DFT results

When the (10-10) surface of Pd2AgZn6 [P-62m] (19.2 Å film) is calculated with HSE06, the density of states within about 0.2 eV of the Fermi level is 0.248 states/eV per atom.

We ran LDA on NbIrPb [F-43m] and found that its shear modulus (Hill average) is 60.62 GPa, its Young's modulus (Hill average) is 163.8 GPa, its elastic constant C11 is 263.4 GPa, its elastic constant C12 is 142.7 GPa, its elastic constant C44 is 60.80 GPa and its Poisson's ratio (Hill average) is 0.351.